## Al$_2$Lu (#227), chlorine-for-lutetium substitution
r2SCAN results
remark: not checked against measurements
relative formation energy of Cl (most stable site = 0) under extreme Al-rich conditions, at which a native defect forms at no energy cost: 0.00 eV
relative formation energy of Cl (most stable site = 0) under extreme Lu-rich conditions, at which a native defect forms at no energy cost: 1.67 eV
relative formation energy of Cl (most stable site = 0) at chemical potentials midway between the two limits: 0.00 eV

## atomic Al on the Al-terminated RuAl(100) surface, surface cell area 1.07 nm²
rev-vdW-DF2 results
remark: not checked against measurements
adlayer formation energy per adsorbate at 0.9/nm², with bulk Al as the reference state: 0.77 eV
adlayer formation energy per adsorbate at 13.0/nm², with bulk Al as the reference state: 0.03 eV

## gas-phase dissociation MoF5(NHtBu)⁻ → MoF4(NHtBu) + F⁻
ωB97M-V//ωB97X-D3(BJ) results
remark: not checked against measurements
dissociation energy at 0 K: 3.40 eV

## aqueous cleavage of the Si-H bond of Si(OH)-H on an edge of a ten-atom cage cut from silicon and capped with H, as on a (100) face (a cluster model of silicon) by HF2⁻, 3 additional explicit water molecules, 1 M etchant, associative mechanism
ωB97M-V/SMD//B3LYP-D4 results
remark: this method missed its lab check
ΔG‡ component at 25 °C from the electronic energy in vacuum: -20.9 kJ mol⁻¹
continuum solvation contribution to the Gibbs energy of activation at 25 °C: 50.5 kJ mol⁻¹
ΔZPVE term in ΔG‡ (25 °C): -5.7 kJ mol⁻¹
finite-temperature enthalpy correction to the Gibbs free energy barrier (without ZPVE) at 25 °C: 2.6 kJ mol⁻¹
entropy correction (-TΔS) to the Gibbs activation energy at 25 °C: 49.2 kJ mol⁻¹

## gas-phase reaction Ag(hfac)(N2) → Ag(hfac) + N2, hfac: hexafluoroacetylacetonato
a collision-limit estimate on PBE0-D3(BJ) results
remark: not checked against measurements
upper bound on log10(k∞/s⁻¹) at 200 °C: 12.0
upper bound on log10(k∞/s⁻¹) at 300 °C: 12.8

## the aqueous oxidation of the Ge-Ge bond of GeH2F-GeH3 (a cluster model of germanium) by peracetic acid, 3 further explicit waters, etchant at 1 mol/L, multistep oxidation
PBE0-D3(BJ)/SMD//B3LYP-D4 results
remark: this method missed its lab check
ΔG(separated reactants → reactant complex) at 25 °C: 22.2 kJ mol⁻¹
free energy of the adduct intermediate relative to the isolated reactants at 25 °C: 54.7 kJ mol⁻¹
TS2 free energy at 25 °C referenced to infinitely separated reactants (Ge-O bond making, Ge-Ge and O-O bond breaking, 2 H transfers): 106.9 kJ mol⁻¹
G$_{rel}$ of the product complex (25 °C, reference: infinitely separated reactants): -339.6 kJ mol⁻¹

## HF adsorbed on amorphous SiO2 with 4.1 Si-CH3 per nm², coverage 0.69 per nm², intact
RPA@PBEsol//r²SCAN+rVV10 results
remark: not checked against measurements; one small patch, and a learned potential made the glass
energy of adsorption, negative when adsorption is favorable: -0.31 eV

## a free-standing (001) film of 2 cation layers cut from monoclinic (P21/c) HfO2, with 2 H2O taken up on each face per 26 Å² cell
r²SCAN+rVV10 results
remark: not checked against measurements; sensitive to the arrangement of H; the k-mesh can miss a band edge
ionisation potential averaged over the two faces: 6.46 eV
average electron affinity (EA) of the top and bottom surfaces: 1.53 eV
computed VBM–CBM gap (counting any surface states): 4.92 eV

## amorphous ternary oxide containing indium and zinc in a mole ratio of 1 to 1, In atom (bonded to 6 O; 2.60 Å from the defect) at interstitial H (charge -1; as a hydroxyl; nearest metals In at 2.6 Å, In at 2.6 Å, Zn at 2.7 Å, In at 2.7 Å and Zn at 2.7 Å)
HSE06 on r²SCAN geometries results
remark: such values missed their lab check, which had only other elements; a learned potential made the glass; the structure isn't a minimum in HSE06; it may ionize in a larger cell; metals trap two of the electrons, and in HSE06 such forms are almost never as stable as charge +1; includes a lasting rearrangement of the glass
nuclear quadrupole interaction constant C_Q(¹¹⁵In): 111 MHz

## amorphous phase of InGaZnO$_4$ (270 K/ps quench), O atom (bonded to 2 In and 1 Zn; 3.64 Å from the defect) at interstitial H (charge +1; as a hydroxyl; nearest metals Zn at 2.4 Å, Zn at 2.6 Å, In at 2.7 Å, Ga at 3.0 Å and In at 3.0 Å)
HSE06 on r²SCAN geometries results
remark: such values missed their lab check; a learned potential made the glass; includes a lasting rearrangement of the glass
C_Q(¹⁷O): 5.92 MHz

## the gas-phase dissociative ionization e⁻ + Sn(OH)(acac) → Sn(OH)⁺ + acac + 2 e⁻, acac: acetylacetonato
ωB97M-V//ωB97X-D3(BJ) results
remark: not checked against measurements
thermochemical threshold E$_{th}$(0 K): 10.60 eV

## (0001)-oriented β-Si$_3$N$_4$ with surface concentrations of 6.0 × 10¹⁴ OH/cm² and 6.0 × 10¹⁴ NH/cm², Hf atom (in Cl3Hf; bonded to 3 Cl, and to O of the surface) of the adsorbed product of the step O-H* + HfCl4 → O-HfCl3* + HCl, coverage 0.67 × 10¹⁴ cm⁻²
PBEsol ΔSCF on r²SCAN+rVV10 geometries results
remark: not checked against measurements; the surface is metastable, as it has a lower form; the product may have lower forms; less sure, as electrons probably drifted into a level that the hole pulls down; less sure for a transition metal in a compound
Hf 4f7/2 BE shift from Hf with 4 bonded Cl neighbors in HfCl$_4$ vapor: -0.90 eV

## Ru (#194), interstitial O at the I2 stacking fault on (0001)
RPBE on r²SCAN geometries results
remark: not checked against measurements
segregation energy at the lowest-energy site in the fault (negative = bound): -1.038 eV

## aqueous [Zr(NCS)(OH)3(H2O)2], distorted octahedral, singlet, ligand bound by 1 N; ligand, in any protonation state: thiocyanate
ωB97M-V/SMD//B3LYP-D4 with no outer waters results
HOMO energy level (E$_{HOMO}$): -8.899 eV
lowest unoccupied molecular orbital (LUMO) energy (state may be diffuse): 0.521 eV
implicit solvation energy: -173.0 kJ mol⁻¹
total dipole μ$_{tot}$: 14.63 D

## gas-phase dissociative electron attachment e⁻ + MoCl3(OiPr) → MoCl3 + OiPr⁻
PBE0-D3(BJ)//ωB97X-D3(BJ) results
remark: not checked against measurements
thermochemical threshold E$_{th}$(0 K): 1.71 eV

## gas-phase reaction SiH4 + HF → SiH3F + H2
CCSD(T)//PBE0-D3(BJ) results
remark: not checked against measurements; the barrier from the reactants' complex may be much higher
Δ‡H (one step, 298 K, from separated reactants): 141.1 kJ mol⁻¹

## isolated Ar⁰–V⁰ atom pair, lowest electronic state found, relative to the separated-atom limit
scalar-relativistic MP2 results
remark: not checked against measurements
V(r = 0.5 Å): 870.0 eV
V(r = 0.6 Å): 517.7 eV
V(r = 0.7 Å): 314.8 eV
V(r = 0.8 Å): 187.9 eV
V(r = 0.9 Å): 116.2 eV
V(r = 1 Å): 77.64 eV

## freestanding (111)-oriented film of cubic ZrO$_2$ (P$\bar{4}$3m, 5 cation layers thick), at +1.5% biaxial strain, bare, held to its symmetry
one-shot HSE06 on r²SCAN+rVV10 orbitals and geometries results
remark: not checked against measurements; keeps its phase only while its symmetry is held; the k-mesh can miss a band edge
χ (from bulk CBM, face with higher E$_{vac}$): 2.45 eV
E$_{ea}$ relative to the bulk conduction-band edge (face with the lower vacuum energy): 2.36 eV

## Mo(110)-(2×1) with 0.5 ML of O in threefold hollow sites, N atom (bonded to 2 C and Zr; one of 2 alike) of intact adsorbed Zr(NMe2)4, coverage 0.89 × 10¹⁴ cm⁻²
r²SCAN+rVV10 results
remark: partly dissociated, with a bond stretched by over 18%
bond length d(N-C): 1.45 angstrom
bond length d(N-Zr): 2.07 angstrom
height above the topmost non-hydrogen atom of the adsorbate-free surface: 3.0 angstrom

## LaNiZn (P-62m), r2SCAN structure
r²SCAN + Boltzmann transport with a constant mean free path results
remark: not checked against measurements
three-axis-averaged transverse orbital Δρ/ρ(0) at Bℓ = 100 T nm (ℓ the mean free path): 2.8 %
three-axis-averaged transverse orbital Δρ/ρ(0) at Bℓ = 1000 T nm (ℓ the mean free path): 55 %
longitudinal orbital MR (three-axis average, field × mean free path = 100 T nm): 1.7 %
longitudinal orbital MR (three-axis average, field × mean free path = 1000 T nm): 26 %

## loss of one H atom from adsorbed CH$_2$CCHCCH$_2$ to the Al/Ni-terminated NiAl(110) surface, leaving CH$_2$CCHCCH* and H*
rev-vdW-DF2 results
remark: not checked against measurements
reaction energy E$_{rxn}$, non-interacting separate adsorbates: 0.30 eV

## clean InP(001)-(2×4) with surface heterodimers, reaction In(CH3)3(g) → In(CH3)2* + CH3* (dissociative adsorption; In(CH3)2 goes to the P atom and CH3 to the In atom) at the two atoms of one dimer (bare In and bare P), 2.77 nm² surface cell
transition-state theory on ωB97M-V//r²SCAN+rVV10 results
remark: r2SCAN+rVV10 missed its lab check on barriers
base-10 logarithm of the per-site rate (s⁻¹, per free site) of barrier crossing from the gas at 1 Torr and 400 °C: 4.3
base-10 logarithm of the per-site rate (s⁻¹, per free site) of barrier crossing from the gas at 1 Torr and 550 °C: 3.6
base-10 logarithm of the per-site rate (s⁻¹, per free site) of barrier crossing from the gas at 1 Torr and 700 °C: 3.2
log10[k(400 °C)/s⁻¹], starting from the adsorbed state: 10.1
log10[k(550 °C)/s⁻¹], starting from the adsorbed state: 10.5
log10[k(700 °C)/s⁻¹], starting from the adsorbed state: 10.8

## amorphous SiOCN with 11% H (modelled as Si40O40N18C10H14), one CH4 molecule
transition-state theory on PBE0-D3(BJ) on r²SCAN+rVV10 geometries results
remark: not checked against measurements; the glass is a bond-switching model; uncertain by an order of magnitude or more; a real film may be far more permeable
log10 of the permeability coefficient in mol/(m·s·Pa) at infinite dilution and 200 °C, median over 5 simulation cells: -28.4
log10 of the permeability coefficient in mol/(m·s·Pa) at infinite dilution and 400 °C, median over 5 simulation cells: -24.4

## gas-phase negative ion formation via e⁻ + ReS$_2$ → ReS⁻ + S
CCSD(T)//ωB97X-D3(BJ) results
remark: not checked against measurements; some of this molecule's thresholds have a large triples correction
thermochemical threshold E$_{th}$(0 K): 2.92 eV

## gas-phase dissociation Mn(MeCp)(CO)⁻ → Mn(MeCp)⁻ + CO
ωB97M-V//ωB97X-D3(BJ) results
remark: not checked against measurements; spin-contaminated
dissociation energy at 0 K: 0.41 eV

## amorphous Ga-Zn oxide (Ga:Zn = 1:1), O atom (neighbours Ga at 1.88 Å (which has 4 O), Ga at 1.92 Å (4 O), Ga at 1.98 Å (4 O); 1.92 Å from the defect) at an O vacancy (charge +2; the missing O was bonded to 2 Ga and 2 Zn; nearest metals Ga at 1.8 Å, Ga at 2.4 Å, Zn at 2.5 Å, Zn at 2.8 Å and Zn at 2.8 Å)
r²SCAN ΔSCF results
remark: not checked against measurements; a learned potential made the glass; includes a lasting rearrangement of the glass; without the cell's charged background, about 0.2 eV higher per unit of positive charge
oxygen 1s core-level binding energy minus its mean value in the film without defects: 0.98 eV

## interstitial H near the interface of Si$_{0.5}$Ge$_{0.5}$ strained to Si(001), 6.8 Å into the Si from interface 1, bonded to 2 Si at charge +1, bonded to 1 Si at charge -1, Fermi level at the VBM of Si0.5Ge0.5, against H2 molecules
HSE06 results
remark: one site in one model; not checked against measurements
ΔE$_f$, charge state +1: 1.39 eV
ΔE$_f$, charge state 0: 1.79 eV
ΔE$_f$, charge state -1: 1.91 eV

## cleavage of the Si–O bond in Si(OSiH$_3$)$_2$(CH$_3$)-OSiH$_3$, a molecular model of low-k organosilicate glass, by aqueous HF + H$_3$O⁺, extra explicit H2O: 3, etchant: 1 mol/L, preassociated, pathway: direct, no adduct
ωB97M-V/C-PCM//B3LYP-D4 results
remark: this method missed its lab check
maximum Gibbs energy rise from the reactants or any minimum to a later transition state at 25 °C: 94.8 kJ mol⁻¹
per-bond log10 TST rate (rate in s⁻¹) for 1 M preassociated etchant at T = 25 °C: -3.8

## reaction Co(CH3N(CH3)CH2CHN(CH3)CH3)Cl* → Co(CH3N(CH3)CH2CHN(CH3)CH3)* + Cl* on Co(0001)
optB88-vdW//rev-vdW-DF2 results
remark: the same calculation in rev-vdW-DF2 missed its lab check
activation energy from the adsorbed reactant: 0.12 eV

## reaction Pt(acac)2* → Pt(CH3C(O)CHC(CH2)O)(acac)* + H* on Si-terminated PtSi(011) (axes b < a < c), acac: acetylacetonate
optB88-vdW//rev-vdW-DF2 results
remark: this method puts whole depositions too far uphill
reaction energy E$_{rxn}$, non-interacting separate adsorbates: -2.63 eV

## the gas-phase dissociative electron attachment e⁻ + CoCp(CO)2 → Co(CO)2⁻ + Cp
CCSD(T)//ωB97X-D3(BJ) results
remark: not checked against measurements; some of this molecule's thresholds have a large triples correction; a ground state's spin is unsure
thermochemical threshold E$_{th}$(0 K): 3.54 eV

## alpha-WB (#141), cell and coordinates from the r²SCAN meta-GGA
LAK results
ρ₀λ product along a (constant mean free path approximation): 9.14 ×10⁻¹⁶ Ω m²
c-axis ρ₀λ figure of merit in the constant-mean-free-path approximation: 14.6 ×10⁻¹⁶ Ω m²
product of bulk resistivity and electron mean free path ρ$_{0λ}$ (constant λ, conductivity averaged over directions): 10.4 ×10⁻¹⁶ Ω m²